DFT results

The etch step F2(g) → F (on a further Si) + F (on its neighbour Si and the site's own Ge), with the surface's Si-Ge (the named bond) parted (the first reaction of F2 near the Ge-Si back bond of (*Si)2(*SiF)GeF; Ge in place of the reacting Si atom) on Si(100)-(2×1):F with one F on each dimer atom (1.18 nm² cell) was studied in RPBE//r2SCAN+rVV10 (remark: not checked against measurements), where its E_ads before reaction (negative = bound) equals 0.25 eV and its reaction energy with the separated reactants as the zero of energy equals -4.64 eV.

The reaction O-H* + Hf(NEtMe)4 → O-Hf(NEtMe)3* + HNEtMe (first ligand exchange) on amorphous SiO₂ with 4.1 OH/nm² (1.45 nm² cell) was studied in HSE06-D3(BJ)//r2SCAN+rVV10 (remark: not checked against measurements; one patch of a glass that a learned potential made), where its E_ads before reaction (negative = bound) equals -1.48 eV, its reaction energy from separated reactants to separated products equals -2.18 eV, its energy of reaction from isolated reactants to adsorbed products, before any product desorbs equals -2.40 eV and its E_des of the gaseous product equals 0.21 eV.